DFT results

The (011) facet of Ti₃InO [Cmcm, #63] was studied in r²SCAN, where its E_vac − E_F equals 3.8 eV.